First-principles data

crystal & space group & functional & remark & result \\
\hline
BaPdAgIn & R3m & LDA+SOC & - & calculated electronic band gap 0.00 eV \\
Ba₂AgAuO₄ & C2/m & r2SCAN+D4 & - & average electron effective mass 0.71 m0 \\
InAl₄P₃As₂ & Imm2 & hybrid DFT (HSE06) & - & calculated electronic band gap 2.17 eV \\
MgBe5S2Te4 & P3m1 & DFT (PBEsol) & without LO-TO splitting & highest-frequency Γ mode without LO–TO splitting 604 cm^-1 \\